Simulation summary

Within RPBE//rev-vdW-DF2, the conversion of adsorbed CH3OH to adsorbed CH2OH plus adsorbed hydrogen on Ru(10-15) covered beforehand by 2.2 TMM per nm² (1.35 nm² cell, tmm: trimethylenemethane) (remark: the layer has a lower arrangement that the search missed; the barrier may be far too high, as the path may not begin at the reactant's lowest pose; counts from the reactant's rearranged layer; the top may be too high, as its layer is in a higher form than the reactant's; the search may have missed a lower arrangement of the layer; any barrier to entering the layer is left out) is found to have an energy of the transition state relative to the gas-phase reactant of 0.49 eV.